Simulation summary

## Pb6S5Te in P3m1
MACE-MPA-0 (machine-learned potential) results
second-order elastic constant C11: 37.21 GPa
second-order elastic constant C12: 40.10 GPa
second-order elastic constant C13: 17.57 GPa
second-order elastic constant C33: 45.70 GPa
second-order elastic constant C44: 7.56 GPa

## MnZnPI in P3m1
PET-OMat-S (machine-learned potential) results
remark: not the ground state
second-order elastic constant C11: 37.87 GPa
second-order elastic constant C12: 54.57 GPa
second-order elastic constant C13: -10.10 GPa
second-order elastic constant C33: 39.20 GPa
second-order elastic constant C44: -3.03 GPa

## Cl4 I1 Na5 in P4/mmm, tetragonal
PET-OMAD-S (machine-learned potential) results
second-order elastic constant C11: 30.38 GPa
second-order elastic constant C12: 19.60 GPa
second-order elastic constant C13: 3.85 GPa
second-order elastic constant C33: 67.90 GPa
second-order elastic constant C44: -6.37 GPa

## GeHfN2 in R-3m
SevenNet-l3i5 (machine-learned potential) results
second-order elastic constant C11: 343.7 GPa
second-order elastic constant C12: 157.2 GPa
second-order elastic constant C13: 129.2 GPa
second-order elastic constant C33: 176.6 GPa
second-order elastic constant C44: -3.00 GPa